Computed values

titanium(IV) oxide-II by rev-vdW-DF2 → hole effective mass (harmonic mean over directions) 1.082 m_e [measured: TiO2 (anatase, I41/amd): hole mass = 0.8 m_e (298 K)]